Simulation summary

When Zr2Al in I4/mcm, No. 140 (after r2SCAN structural relaxation) is calculated with PBEsol + Boltzmann transport with a constant mean free path (remark: the same calculation in r2SCAN missed its lab check), the ordinary Hall coefficient for B ∥ a and ωcτ ≪ 1 at 295 K (RH < 0 for electrons) is 1.11 ×10⁻¹⁰ m³/C, the low-field ordinary Hall coefficient RH at 295 K for B ∥ c is 3.07 ×10⁻¹⁰ m³/C and the orientationally averaged weak-field ordinary Hall coefficient at 295 K is 1.76 ×10⁻¹⁰ m³/C.
We ran r2SCAN + SOC + Boltzmann transport with a constant relaxation time on RuSn2 in I4/mcm, No. 140 (after r2SCAN structural relaxation) (remark: the same calculation in r2SCAN missed its lab check on Hall coefficients for a constant mean free path; a component's sign depends on the scattering that is assumed) and found that its ordinary Hall coefficient for B ∥ a and ωcτ ≪ 1 at 295 K (RH < 0 for electrons) is 2.07 ×10⁻¹⁰ m³/C, its low-field ordinary Hall coefficient RH at 295 K for B ∥ c is 0.623 ×10⁻¹⁰ m³/C and its orientationally averaged weak-field ordinary Hall coefficient at 295 K is 1.58 ×10⁻¹⁰ m³/C.
When Pd2Sn in Pnma, No. 62 (r2SCAN cell and atomic positions, with c > a > b) is calculated with r2SCAN + Boltzmann transport with a constant mean free path (remark: this method missed its lab check; a component's sign depends on the scattering that is assumed), the ordinary Hall coefficient for B ∥ a and ωcτ ≪ 1 at 295 K (RH < 0 for electrons) is -0.919 ×10⁻¹⁰ m³/C, the ordinary Hall coefficient R0 at 295 K in a weak field parallel to b (negative for electron-like carriers) is -2.13 ×10⁻¹⁰ m³/C, the low-field ordinary Hall coefficient RH at 295 K for B ∥ c is -0.215 ×10⁻¹⁰ m³/C and the orientationally averaged weak-field ordinary Hall coefficient at 295 K is -1.09 ×10⁻¹⁰ m³/C.
We ran r2SCAN + Boltzmann transport with electron-phonon scattering on Li2AgPb in F-43m (remark: this method missed its lab check on Hall coefficients for a constant mean free path) and found that its initial slope dρ_H/dB of the ordinary Hall resistivity at 295 K (negative if electron-like) is 2.50 ×10⁻¹⁰ m³/C and its phonon-limited μH(295 K) is 20 cm²/(V s).
We ran r2SCAN + Boltzmann transport with a constant mean free path on rutile PtO2 in P42/mnm, No. 136 (after r2SCAN structural relaxation) (remark: this method missed its lab check; it has a gap, or nearly one, in some functional, so may be no metal; the lattice has imaginary phonons at 295 K in one or more functionals; a component's sign depends on the scattering that is assumed) and found that its ordinary Hall coefficient for B ∥ a and ωcτ ≪ 1 at 295 K (RH < 0 for electrons) is -14.5 ×10⁻¹⁰ m³/C, its low-field ordinary Hall coefficient RH at 295 K for B ∥ c is 2.76 ×10⁻¹⁰ m³/C and its orientationally averaged weak-field ordinary Hall coefficient at 295 K is -8.76 ×10⁻¹⁰ m³/C.
We ran r2SCAN + SOC + Boltzmann transport with a constant mean free path on AgO in P42/mmc, No. 131 (after r2SCAN structural relaxation) (remark: the same calculation in r2SCAN missed its lab check) and found that its ordinary Hall coefficient for B ∥ a and ωcτ ≪ 1 at 295 K (RH < 0 for electrons) is -2.07 ×10⁻¹⁰ m³/C, its low-field ordinary Hall coefficient RH at 295 K for B ∥ c is 1.32 ×10⁻¹⁰ m³/C and its orientationally averaged weak-field ordinary Hall coefficient at 295 K is -0.942 ×10⁻¹⁰ m³/C.
When LuPd2Si2 in I4/mmm, No. 139 (after r2SCAN structural relaxation) is calculated with LAK + Boltzmann transport with a constant mean free path (remark: the same calculation in r2SCAN missed its lab check), the ordinary Hall coefficient for B ∥ a and ωcτ ≪ 1 at 295 K (RH < 0 for electrons) is 1.39 ×10⁻¹⁰ m³/C, the low-field ordinary Hall coefficient RH at 295 K for B ∥ c is -1.00 ×10⁻¹⁰ m³/C and the orientationally averaged weak-field ordinary Hall coefficient at 295 K is 0.593 ×10⁻¹⁰ m³/C.
We ran r2SCAN + SOC + Boltzmann transport with a constant relaxation time on LaAl in Cmcm, No. 63 (r²SCAN geometry, cell setting with c < b < a) (remark: the same calculation in r2SCAN missed its lab check on Hall coefficients for a constant mean free path; so anisotropic that a polycrystal's value can lie far from the mean) and found that its ordinary Hall coefficient for B ∥ a and ωcτ ≪ 1 at 295 K (RH < 0 for electrons) is -15.0 ×10⁻¹⁰ m³/C, its ordinary Hall coefficient R0 at 295 K in a weak field parallel to b (negative for electron-like carriers) is 14.1 ×10⁻¹⁰ m³/C, its low-field ordinary Hall coefficient RH at 295 K for B ∥ c is -19.7 ×10⁻¹⁰ m³/C and its orientationally averaged weak-field ordinary Hall coefficient at 295 K is -6.88 ×10⁻¹⁰ m³/C.
We ran PBEsol + Boltzmann transport with a constant mean free path on Ni3AuSi6 in R-3m, No. 166 (after r2SCAN structural relaxation) (remark: the same calculation in r2SCAN missed its lab check; so anisotropic that a polycrystal's value can lie far from the mean) and found that its ordinary Hall coefficient for B ∥ a and ωcτ ≪ 1 at 295 K (RH < 0 for electrons) is 1.10 ×10⁻¹⁰ m³/C, its low-field ordinary Hall coefficient RH at 295 K for B ∥ c is 1.99 ×10⁻¹⁰ m³/C and its orientationally averaged weak-field ordinary Hall coefficient at 295 K is 1.40 ×10⁻¹⁰ m³/C.
When NiPdTe in Pnma (r2SCAN structure, axes b < c < a) is calculated with r2SCAN + SOC + Boltzmann transport with a constant relaxation time (remark: the same calculation in r2SCAN missed its lab check on Hall coefficients for a constant mean free path), the ordinary Hall coefficient for B ∥ a and ωcτ ≪ 1 at 295 K (RH < 0 for electrons) is 0.338 ×10⁻¹⁰ m³/C, the ordinary Hall coefficient R0 at 295 K in a weak field parallel to b (negative for electron-like carriers) is -3.82 ×10⁻¹⁰ m³/C, the low-field ordinary Hall coefficient RH at 295 K for B ∥ c is 4.95 ×10⁻¹⁰ m³/C and the orientationally averaged weak-field ordinary Hall coefficient at 295 K is 0.491 ×10⁻¹⁰ m³/C.
When naldrettite (Pd2Sb) (crystal structure from r2SCAN, cell edges a, c, b in order of increasing length) is calculated with PBEsol + Boltzmann transport with a constant relaxation time (remark: the same calculation in r2SCAN missed its lab check on Hall coefficients for a constant mean free path; a component's sign depends on the scattering that is assumed), the ordinary Hall coefficient for B ∥ a and ωcτ ≪ 1 at 295 K (RH < 0 for electrons) is -12.3 ×10⁻¹⁰ m³/C, the ordinary Hall coefficient R0 at 295 K in a weak field parallel to b (negative for electron-like carriers) is 1.65 ×10⁻¹⁰ m³/C, the low-field ordinary Hall coefficient RH at 295 K for B ∥ c is -2.67 ×10⁻¹⁰ m³/C and the orientationally averaged weak-field ordinary Hall coefficient at 295 K is -4.44 ×10⁻¹⁰ m³/C.
When D03 Ni3Sb (after r2SCAN structural relaxation) is calculated with HSE06 + Boltzmann transport with a constant mean free path (remark: the same calculation in r2SCAN missed its lab check; the lattice has imaginary phonons at 295 K in one or more functionals), the initial slope dρ_H/dB of the ordinary Hall resistivity at 295 K (negative if electron-like) is 0.155 ×10⁻¹⁰ m³/C.
When ThCr2Si2-type LaPd2As2 (after r2SCAN structural relaxation) is calculated with HSE06 + Boltzmann transport with a constant relaxation time (remark: the same calculation in r2SCAN missed its lab check on Hall coefficients for a constant mean free path), the ordinary Hall coefficient for B ∥ a and ωcτ ≪ 1 at 295 K (RH < 0 for electrons) is 1.85 ×10⁻¹⁰ m³/C, the low-field ordinary Hall coefficient RH at 295 K for B ∥ c is 0.972 ×10⁻¹⁰ m³/C and the orientationally averaged weak-field ordinary Hall coefficient at 295 K is 1.56 ×10⁻¹⁰ m³/C.
When SrMgIn3 in I-4m2 (r2SCAN structure) is calculated with r2SCAN + SOC + Boltzmann transport with a constant mean free path (remark: the same calculation in r2SCAN missed its lab check; so anisotropic that a polycrystal's value can lie far from the mean), the ordinary Hall coefficient for B ∥ a and ωcτ ≪ 1 at 295 K (RH < 0 for electrons) is 0.258 ×10⁻¹⁰ m³/C, the low-field ordinary Hall coefficient RH at 295 K for B ∥ c is -0.419 ×10⁻¹⁰ m³/C and the orientationally averaged weak-field ordinary Hall coefficient at 295 K is 0.032 ×10⁻¹⁰ m³/C.
We ran r2SCAN + Boltzmann transport with a constant mean free path on Hf3Ni7 in P-1, No. 2 (structure optimized with r2SCAN, axes chosen so that c > b > a) (remark: this method missed its lab check; the bands' parts of the mean Hall coefficient nearly cancel, so unequal scattering could change even its sign) and found that its orientationally averaged weak-field ordinary Hall coefficient at 295 K is 1.40 ×10⁻¹⁰ m³/C.
We ran PBEsol + Boltzmann transport with a constant relaxation time on BaAl2Si2 in Cmcm (r2SCAN structure, axes a < c < b) (remark: the same calculation in r2SCAN missed its lab check on Hall coefficients for a constant mean free path) and found that its ordinary Hall coefficient for B ∥ a and ωcτ ≪ 1 at 295 K (RH < 0 for electrons) is 4.56 ×10⁻¹⁰ m³/C, its ordinary Hall coefficient R0 at 295 K in a weak field parallel to b (negative for electron-like carriers) is -18.2 ×10⁻¹⁰ m³/C, its low-field ordinary Hall coefficient RH at 295 K for B ∥ c is -2.81 ×10⁻¹⁰ m³/C and its orientationally averaged weak-field ordinary Hall coefficient at 295 K is -5.48 ×10⁻¹⁰ m³/C.